Calculated properties

When WFe3C (#123) is calculated with r²SCAN (remark: the magnetic order is undecided), the magnetic moment per atom is 0.00 μB per atom.